Simulation summary

According to r2SCAN meta-GGA, Fe3IrN (iron iridium nitride) [Pm-3m] has a largest local moment of 2.69 μB, a magnetization of 1.95 T, an unsigned degree of spin polarisation at E_F of 73 % and an energetic preference for ferromagnetism over the lowest-lying alternative ordering of 54 meV per magnetic atom.

According to r2SCAN+rVV10, Hf2Sn2S5 (hafnium tin sulfide) [C2/m] has an atomic volume of 24.3 Å³/atom.

According to r2SCAN meta-GGA, lithium niobate-type FeO3Ti has a calculated density of 4.89 g/cm3, an energy relative to the most stable decomposition products of 44 meV/atom and a cohesive energy E_c of 6.10 eV per atom. In the lab, it shows a density of 4.9 g/cm³ (wangdaodeite (LiNbO3 type)).

At the r2SCAN+rVV10 level, Ba2YAlSe5 (barium yttrium aluminum selenide) [P21/m] shows an atomic volume of 29.4 Å³/atom.